Calculations on Hg2Ge2SeS (P21/m, no. 11) (superlattice with a 2 + 2 repeat) with DFT-PBEsol (remark: doubtful: the cells may differ in a second way, such as a distortion that only some of them made, so their differences needn't come from the stated change) yield an average distance from Se to its 4 nearest neighbors of 2.691 angstrom.

Calculations on NiMnSeS (Pmm2, no. 25) (superlattice with a 3 + 3 repeat) with r2SCAN+rVV10 yield an average distance from Se to its 4 nearest neighbors of 2.309 angstrom.

With DFT-r2SCAN, we obtain for Cd3Zn3SeSTe4 (P1) (2 + 2 superlattice) an average distance from Se to its 4 nearest neighbors of 2.632 angstrom.

Calculations on TiCu4GeSe3S3 (Cm, no. 8) (superlattice with a 2 + 2 repeat) with DFT-r2SCAN yield an average distance from Se to its 4 nearest neighbors of 2.400 angstrom and an average distance from S to its 4 nearest neighbors of 2.304 angstrom.